Simulation summary

When the B_C defect in rubidium copper carbide RbCuC2 (space group #131) (substituted fraction x = 1/16) is calculated with r2SCAN meta-GGA (remark: doubtful), the substitution energy E_sub is 2.3 eV. When the P_Po defect in LiNaPo (space group #129) (substituted fraction x = 1/8) is calculated with DFT-LDA (remark: doubtful: it includes the strain energy of another functional's geometry), the substitution energy E_sub is 1.9 eV. We ran PET-OMat-S (machine-learned potential) on Zn substituting for Cu (8-fold site) in YCu3Ga2 (space group Cmmm) (1 in 18) and found that its substitution energy E_sub is -0.1 eV. We ran rev-vdW-DF2 on the B_Al defect (site 1 of 3) in indium gallium aluminum arsenide In3Ga2Al3As8 (space group #8) (substituted fraction x = 1/9) (remark: doubtful: it includes the strain energy of another functional's geometry) and found that its substitution energy E_sub is 2.0 eV. We ran r²SCAN-L on Nb substituting for Hf in Sr2HfSnO6 (space group P21/c) (1 in 4) (remark: doubtful: it includes the strain energy of another functional's geometry) and found that its substitution energy E_sub is 3.5 eV. When the Ta_Ti defect in titanium iridium germanide TiIrGe (space group #194) (substituted fraction x = 1/12) is calculated with r2SCAN meta-GGA, the substitution energy E_sub is 0.9 eV. We ran r²SCAN+rVV10 on the Mn_Hf defect in intermetallic HfPt3Pd4 (space group #12) (substituted fraction x = 1/4) (remark: doubtful: it includes the strain energy of another functional's geometry) and found that its substitution energy E_sub is 2.5 eV. When Lu substituting for Hf in tetragonal SrHfO3 (space group I4/mcm) (1 in 6) is calculated with MACE-MPA-0 (machine-learned potential), the substitution energy E_sub is 2.0 eV.